First-principles data

According to GFN1-xTB (tight binding), the lead cadmium telluride Pb3CdTe4 (Imma) (-2.4% biaxial strain in the (100) plane, other dimensions held) has an energy relative to the unstrained cell of 26.27 meV/atom and a mean in-plane stress, positive in tension of -6.383 GPa.